DFT results

## thallium nickel indium bromide (TlNiInBr₆) (P312)
r2SCAN+U+rVV10 results
distance to the next valence band of its spin: 0.13 eV

## lithium copper plutonium selenide (LiCuPuSe₃) (Cmcm)
DFT-r2SCAN results
distance to the next valence band of its spin: 0.09 eV

## Mg2Ni(SeO3)2Cl2 (C2/m)
r2SCAN+U results
distance to the next valence band of its spin: 0.10 eV

## La4PtBr5 (P-1)
r2SCAN+rVV10 results
distance to the next valence band of its spin: 0.00 eV

## InPuO₆H₂ (P-1)
DFT-r2SCAN results
distance to the next valence band of its spin: 0.18 eV

## rubidium manganese hydride (Rb₃MnH₅) (I4/mcm)
DFT-r2SCAN results
distance to the next valence band of its spin: 0.12 eV

## Tl2TcBr6 (Fm-3m)
r2SCAN+rVV10 results
distance to the next valence band of its spin: 0.00 eV

## rubidium gadolinium yttrium sulfide (Rb₂GdYS₄) (P-3m1)
r2SCAN+rVV10 results
distance to the next valence band of its spin: 0.00 eV